When As4 Si3 (P6₃/m) is calculated with r²SCAN, the formation energy per atom is 0.2 eV per atom.